Calculated properties

MACE-MPA-0 (machine-learned potential) gives NbAlPbLaO6 [F-43m, #216] a lowest q = 0 optical phonon frequency ν_opt (minus sign if imaginary) of -142.2 cm⁻¹.